Calculated properties

trigonal BaSn(SO₄)₂ in P3̄ was studied in r2SCAN shifted to the HSE06 gap, where its optical absorption edge at 1 μm⁻¹ (direct transitions only) equals 5.16 eV, its theoretical optical absorption onset relative to Eg equals 0.06 eV, its optical absorption edge at 10 μm⁻¹ (direct transitions only) equals 5.16 eV, its direct absorption coefficient at 589 nm equals 0.00 per μm and its theoretical maximum power conversion efficiency of a 0.5 μm thick solar cell from direct absorption equals 0.0 %.